amorphous Al2O3 with 7.2 OH per nm², reaction [C6H6N]* + Ru(tmm)(CO)3 → [C6H6N]Ru(tmm)(CO)2* + CO (Ru(tmm)(CO)3 = tricarbonyl(trimethylenemethane)ruthenium) at a full inhibitor layer of aniline (bound by aniline + OH* → C6H6N* + H2O; 4.5 per nm²), 1.11 nm² cell by r²SCAN+rVV10 (remark: not checked against measurements; from a constrained structure, not a true saddle; one patch of a glass that a learned potential made; the slab has a lower form) → transition-state level, with the zero of energy at the separated reactants 6.69 eV, E_a from the adsorbed state 7.17 eV
non-crystalline SiO2 with 4.1 surface OH groups per square nanometer, reaction O-H* + MoCl5 → O-MoCl4* + HCl at a full inhibitor layer of (dimethylamino)trimethylsilane (bound by SiMe3(NMe2) + H* → SiC3H9* + C2H7N; 2.8 per nm²), 1.45 nm² cell by r²SCAN+rVV10 (remark: not checked against measurements; an unconfirmed saddle; one patch of a glass that a learned potential made; the slab has a lower form) → transition-state level, with the zero of energy at the separated reactants 1.68 eV, E_a from the adsorbed state 2.24 eV, inhibitor-induced shift in transition-state energy (inhibited minus uninhibited surface, each at its best site) 2.10 eV
bare TiN(100), reaction MoF6 → MoF6* (between the inhibitors) at a full inhibitor layer of bis(dimethylamino)dimethylsilane (bound by SiMe2(NMe2)2 → SiC4H12N* + C2H6N*; 1.1 per nm²), less one molecule per cell,, 1.78 nm² cell by r²SCAN+rVV10 (remark: not checked against measurements; a lower path may exist; the top may be a constrained point on the way into the layer) → transition-state level, with the zero of energy at the separated reactants -1.81 eV, E_a from the adsorbed state 4.05 eV
hydroxylated m-ZrO2(-111) with 4.5 bridging OH/nm², reaction HfCp(OMe)3 → Hf(C5H5)(OMe)2* + OMe* (with one of the surface's OH pulled off it and onto the Hf; HfCp(OMe)3 = (cyclopentadienyl)trimethoxohafnium), 1.33 nm² cell by optB88-vdW//r²SCAN+rVV10 (remark: r2SCAN+rVV10 missed its lab check on barriers) → transition-state level, with the zero of energy at the separated reactants -2.16 eV
borophosphosilicate glass with three B and two P to 14 Si (modelled as Si28B6P4O75), reaction P-O + HF → P-F + H-O of one molecule with one P-O bond, mean over 3 typical bonds by rev-vdW-DF2 on r²SCAN+rVV10 geometries (remark: barely checked against measurements; the glass is a bond-switching model; probably about 0.2 eV too low, to judge by coupled cluster on molecules; the H passes by way of another atom; at some sites a higher saddle may lie on the way) → E(TS) − E(free molecule) − E(empty glass) 0.92 eV, E_a (from the molecule's lowest state next to the bond) 1.40 eV
bare Cu(111), reaction HfCpCl3 → Hf(C5H5)Cl2* + Cl* (HfCpCl3 = trichloro(cyclopentadienyl)hafnium) at a full inhibitor layer of butanethiol (bound by BuSH → C4H9S* + ½ H2; 6.1 per nm²), 1.48 nm² cell by r²SCAN+rVV10 (remark: not checked against measurements; a surface atom is drawn up, over an unknown barrier; from a constrained structure, not a true saddle; its electronic state is in doubt) → transition-state level, with the zero of energy at the separated reactants 3.44 eV, E_a from the adsorbed state 3.80 eV, inhibitor-induced shift in transition-state energy (inhibited minus uninhibited surface, each at its best site) 4.53 eV
Mo (110), bare, reaction MoO2Cl2 → MoOCl2* + O* at a full inhibitor layer of butanal (bound by butanal → C4H7O* + ½ H2; 5.9 per nm²), 1.54 nm² cell by r²SCAN+rVV10 (remark: not checked against measurements; from a constrained structure, not a true saddle; the top may be a constrained point on the way into the layer) → transition-state level, with the zero of energy at the separated reactants 0.47 eV, inhibitor-induced shift in transition-state energy (inhibited minus uninhibited surface, each at its best site) 5.64 eV
amorphous silicon oxyfluoride (SiOF) whose F atomic fraction is 7% (represented by Si36F8O68), reaction Si-F + HCl → Si-Cl + HF of one molecule with one Si-F bond, at one 1.58 Å bond picked for a low transition state, with the attacked Si bonded to F at 1.58, O at 1.61, O at 1.61 and O at 1.61 Å, and the leaving F to 1 Si by r²SCAN+rVV10 (remark: barely checked against measurements; the glass is a bond-switching model; probably about 0.2 eV too low, to judge by coupled cluster on molecules) → E(TS) − E(free molecule) − E(empty glass) 1.44 eV, E_a (from the molecule's lowest state next to the bond) 1.84 eV
non-crystalline Ta2O5 with 4.7 surface OH groups per square nanometer, reaction O-H* + HfCl4 → O-HfCl3* + HCl at a full inhibitor layer of acetylacetone (enol) (bound by Hacac + OH* → C5H7O2* + H2O; 3.1 per nm²), less one molecule per cell,, 1.27 nm² cell by r²SCAN+rVV10 (remark: not checked against measurements; from a constrained structure, not a true saddle; one patch of a glass that a learned potential made; the slab has a lower form) → transition-state level, with the zero of energy at the separated reactants -1.72 eV, E_a from the adsorbed state 0.86 eV, inhibitor-induced shift in transition-state energy (inhibited minus uninhibited surface, each at its best site) -0.34 eV
Ru (0001), bare, reaction Ru(chd)(CO)3 → Ru(chd)(CO)2* + CO* (Ru(chd)(CO)3 = tricarbonyl(1,3-cyclohexadiene)ruthenium) at a full inhibitor layer of 3-hexyne (bound by hexyne → C6H9* + ½ H2; 3.2 per nm²), less one molecule per cell,, 1.57 nm² cell by r²SCAN+rVV10 (remark: not checked against measurements; other bonds change too; the inhibitors move aside, over an unknown barrier; the top may be a constrained point on the way into the layer) → transition-state level, with the zero of energy at the separated reactants -0.17 eV, inhibitor-induced shift in transition-state energy (inhibited minus uninhibited surface, each at its best site) 3.89 eV
a-Si3N4 with 4.3 NH2/nm² and 4.3 NH/nm², reaction [C2H3O2]* + Mo(C6H6)2 → [C2H3O2]Mo(C6H6)* + C6H6 at a full inhibitor layer of acetic acid (bound by AcOH + NH2* → C2H3O2* + NH3; 4.3 per nm²), less one molecule per cell,, 1.16 nm² cell by HSE06-D3(BJ)//r²SCAN+rVV10 (remark: not checked against measurements; a structure isn't fully relaxed; from a constrained structure, not a true saddle; its edge-sharing tetrahedra may be unusually reactive; one patch of a glass that a learned potential made; the slab has a lower form; the true top may be higher) → transition-state level, with the zero of energy at the separated reactants -0.10 eV
W (110), bare, reaction MoF6 → MoF5* + F* at a full inhibitor layer of bis(dimethylamino)dimethylsilane (bound by SiMe2(NMe2)2 → SiC4H12N* + C2H6N*; 1.3 per nm²), less one molecule per cell,, 1.48 nm² cell by rev-vdW-DF2//r²SCAN+rVV10 (remark: not checked against measurements; from a constrained structure, not a true saddle) → transition-state level, with the zero of energy at the separated reactants -3.63 eV, inhibitor-induced shift in transition-state energy (inhibited minus uninhibited surface, each at its best site) -1.03 eV